Compound; Space group; System; Theory; Average κL at 300 K without isotope scattering (PBEsol, phonon BTE) [W/m-K]; Relative contribution of four-phonon processes to the scattering of heat-carrying modes at 300 K, from the Boltzmann transport equation with the PBEsol functional [%]; Λ50 (PBEsol phonon BTE, 300 K) [nm]
O14P5Sc; Pnma; temperature: 300; PBEsol; 1.82; 13.1; 7.4